Computed values

CuAu-ordered copper aluminum diselenide [P-4m2]
functional: r2SCAN+rVV10
remark: without LO-TO splitting
highest zone-center phonon frequency: 377 cm-1